DFT results

crystal & space group & case & theory & remark & energy relative to the CsCl-type phase [meV per atom] \\
\hline
thallium chloride & Cmcm, #63 & - & SCAN & - & -4.44 \\
TiPt & R-3m, #166 & - & r2SCAN meta-GGA & doubtful: it includes the strain energy of another functional's geometry & 234.6 \\
B2 TiZn & Pm-3m & started as Pmma & DFT (PBEsol) & doubtful: it includes the strain energy of another functional's geometry & -0.56 \\
FeNi & R-3m, #166 & - & EAM (force field) & - & 109.4 \\
NiTi & R-3m & - & MACE-MPA-0 (machine-learned potential) & - & 225.0 \\
L10 iron platinum & P4/mmm, #123 & - & PW91 & doubtful: it includes the strain energy of another functional's geometry & -168.1 \\